Task: estimate the r2SCAN meta-GGA result for the (102) surface of LuCo2P2 (I4/mmm).
Answer: WF 4.22 eV

Task: estimate the r2SCAN meta-GGA result for the orthorhombic Pt2TiMg (102) surface (Pmmn).
Answer: WF 4.07 eV

Task: estimate the r2SCAN meta-GGA result for the tetragonal Ir3YNaSi3 (001) surface (P4/nmm).
Answer: WF 2.01 eV

Task: estimate the r²SCAN+rVV10 result for the hexagonal AlY4N3 (21-30) surface (P63/mmc).
Answer: WF 2.58 eV

Q: What does r2SCAN meta-GGA give for the monoclinic GaCo5 (100) surface (C2/m)?
A: The WF is 4.65 eV.

Q: What does r2SCAN meta-GGA give for the (103) surface of Pd2IrTe3 (Pnma)?
A: The WF is 4.79 eV.

Q: What does DFT (PBEsol) give for the hexagonal Zn2Rh3Ca (30-31) surface (P6/mmm)?
A: The WF is 4.14 eV.

Task: estimate the r2SCAN meta-GGA result for the tetragonal MoHf4Ge3 (100) surface (I4/mcm).
Answer: WF 4.03 eV

Q: What does r2SCAN meta-GGA give for the cubic SnPd6Y (110) surface (Fm-3m)?
A: The WF is 4.06 eV.

Q: What does r2SCAN meta-GGA give for the (110) surface of Fe3Zn2B (P4132)?
A: The WF is 4.37 eV.

Q: What does r2SCAN meta-GGA give for the cubic BeIr2Fe (111) surface (Fm-3m)?
A: The WF is 4.96 eV.

Q: What does r2SCAN meta-GGA give for the tetragonal AlRe4V3 (114) surface (I4/mmm)?
A: The WF is 4.93 eV.

Task: estimate the r2SCAN meta-GGA result for the orthorhombic FeZrSi2 (010) surface (Pbam).
Answer: WF 3.47 eV

Q: What does r2SCAN meta-GGA give for the (103) surface of Tc2Si (I4/mmm)?
A: The WF is 4.85 eV.

Q: What does r2SCAN meta-GGA give for the monoclinic AuPt6Pd2Nb3 (001) surface (C2/m)?
A: The WF is 4.95 eV.

Task: estimate the r2SCAN meta-GGA result for the (221) surface of B2 RuGa (Pm-3m).
Answer: WF 4.78 eV